{"compound": "tin oxide SnO2", "space_group": "P3_221, #154", "system": "(0001) face, slab thickness = 10.4 Å", "method": "PBE", "electron affinity (EA) [eV]": 5.33, "experiment": "SnO2 (P42/mnm): electron affinity 4.8 eV"}
{"compound": "scandium bismuth aluminum oxide Sc2BiAlO6", "space_group": "R3, #146", "method": "LDA", "cell volume per atom [Å³/atom]": 11.5}